AMSET without the carriers' screening of phonons (r²SCAN's bands fitted to HSE06's, with spin-orbit coupling) predicts that rhombohedral Mg2Cu3SbO6 (No. 167) has a POP share of the total electron scattering rate at 900 K (pure crystal) of 94 %, a thermoelectric power factor (PF) anisotropy ratio, best/worst axis, with electron doping optimised for the best axis (AMSET, T = 900 K) of 1.2, an AMSET power factor at 900 K and optimal electron doping along the most favourable axis of 5.4 μW/(cm K²), an electrical conductivity at an electron concentration of 10¹⁹ cm⁻³ and 900 K (AMSET) of 16 S/cm and a μe (n = 10¹⁹ cm⁻³, 900 K, AMSET) of 10 cm²/(V s).